Simulation summary

rSCAN predicts that CsLaCl4 (R-3m, rhombohedral) has a cell volume per atom of 34 A^3/atom.